DFT results

At the SevenNet-0 (machine-learned potential) level, a neutral In vacancy (4-fold site) in Ga1 In2 S4 in #156 (28-atom cell, from the pure elements) (remark: doubtful: it includes the strain energy of another functional's geometry) shows a formation energy of 0.23 eV.
According to AM05, a neutral Sn-on-S antisite in a sheet of SnS2 (36-atom cell, Sn-rich) has a formation energy of 2.00 eV.
According to PET-OMat-S (machine-learned potential), a neutral Mo vacancy in Ge1 Mo1 Si3 W1 in #99 (24-atom cell, from the pure elements) has a formation energy of 3.29 eV.
According to WC, neutral interstitial Ge in ordered Si$_{0.5}$Ge$_{0.25}$Sn$_{0.25}$ in #160 (52-atom cell, from the pure elements) (remark: doubtful: it includes the strain energy of another functional's geometry) has a formation energy of 2.33 eV.
At the LDA level, a neutral Ga-on-S antisite defect in Ga1 In3 S1 Se3 in #156 (32-atom cell, from the pure elements) (remark: doubtful: it includes the strain energy of another functional's geometry) shows a formation energy of 3.07 eV.
At the r2SCAN level, a neutral Ti-on-Ga antisite defect in Ga3 Ti1 in #221 (32-atom cell, Ga-rich) (remark: doubtful) shows a formation energy of 0.23 eV.
According to PBEsol, a neutral interstitial Li atom in delafossite ScCuO$_2$ in #166 (28-atom cell, from the pure elements) has a formation energy of 0.41 eV.
At the PET-OMat-S (machine-learned potential) level, a neutral interstitial N atom in Si4 Ti3 W1 in #25 (under -0.5% of biaxial strain in the (001) plane ({10-10} on the underlying hexagonal axes), 32-atom cell, from the pure elements) shows a formation energy of -0.88 eV.
At the vdW-DF-cx level, a neutral Ge vacancy (site 2 of 4) in ordered Si$_{0.5}$Ge$_{0.5}$ in #1 (32-atom cell, Ge-rich) (remark: doubtful: it includes the strain energy of another functional's geometry) shows a formation energy of 2.83 eV.
According to r2SCAN, neutral interstitial O in Mo1 O3 in #52 (32-atom cell, Mo-rich) has a formation energy of 4.39 eV.
At the PBEsol level, a neutral F interstitial in CaF2 in Fm-3m (24-atom cell, F-rich) shows a formation energy of 1.12 eV.
According to PET-OMat-S (machine-learned potential), a neutral W vacancy (next to 5 Ge and 5 Si) in Ge2 Mo1 Si4 W2 in #8 (27-atom cell, from the pure elements) has a formation energy of 2.46 eV.
According to LDA, a neutral Zn vacancy in ordered Mg$_{0.25}$Zn$_{0.75}$O in #215 (32-atom cell, from the pure elements) (remark: doubtful: it includes the strain energy of another functional's geometry) has a formation energy of 6.43 eV.
At the PBEsol level, a neutral Ba vacancy (9-fold site) in Ba3Mo2O7 in I4/mmm (24-atom cell, from the pure elements) shows a formation energy of 2.91 eV.
At the r2SCAN level, a neutral O vacancy (site 3 of 6) in ordered Hf$_{0.25}$Zr$_{0.75}$O$_2$ in #38 (24-atom cell, from the pure elements) (remark: doubtful) shows a formation energy of 6.66 eV.
At the PET-OMat-S (machine-learned potential) level, a neutral N vacancy (site 3 of 6) in Ga2 In1 N3 in #156 (36-atom cell, from the pure elements) shows a formation energy of 2.27 eV.